chalcopyrite AgGaTe₂(101)/hexagonal MoTe₂(0001)
functional: r2SCAN+rVV10
work of separation: 0.227 J/m²
shortest distance across: 3.54 Å
interface dipole: 0.0952 eV

cubic VN(100)/cubic ThN(100)
functional: r2SCAN+rVV10
work of separation: 1.92 J/m²
shortest distance across: 2.51 Å
contact potential: 1.42 eV

orthorhombic LaScO₃(001)/cubic CaS(100)
functional: r2SCAN+rVV10
work of separation: 0.903 J/m²
shortest distance across: 2.28 Å
interface dipole: -0.0896 eV

hexagonal CdS(10-10)/cubic CsHgF₃(100)
functional: r2SCAN+rVV10
work of separation: 0.829 J/m²
shortest distance across: 2.24 Å
interface dipole: 0.855 eV

tetragonal BaO₂(001)/tetragonal CuInS₂(101), lattice match 3
functional: r2SCAN+rVV10
work of separation: 0.325 J/m²
shortest distance across: 2.18 Å
interface dipole: -1.32 eV

P63/mmc Er(0001) on F-43m CdTe(110)
functional: r2SCAN+rVV10
remark: this method failed a lab check: work of separation
work of separation: 1.84 J/m²

cubic PbS(110)/tetragonal InGaAs₂(100) [zincblende (110)], lattice match 2
functional: r2SCAN+rVV10
work of separation: 1.02 J/m²
shortest distance across: 2.56 Å
interface dipole: -0.602 eV

tetragonal ZnSiAs₂(110)/tetragonal CuInS₂(110)
functional: r2SCAN+rVV10
work of separation: 1.55 J/m²
shortest distance across: 2.21 Å
interface dipole: 0.0504 eV